Calculated properties

Task: estimate the r2SCAN+D4 result for GdNO$_5$H$_2$ (space group P2$_1$, monoclinic) (remark: in its own antiferromagnetic order).
Answer: total magnetic moment per atom 0.00 μB/atom

Task: estimate the r2SCANh result for sulvanite Cu3VS4 (space group P-43m) (remark: the highest of several).
Answer: ν$_{LO}$(Γ) 471 cm-1

Task: estimate the r2SCANh result for BaEu2ZnO5 (space group Pnma).
Answer: spin moment at the Eu site 5.94 Bohr magnetons

Q: What does GGA-PBE give for Co$_2$B (dicobalt boride) (space group I4/mcm, tetragonal)?
A: The formation energy from the elements is -0.24 eV per atom.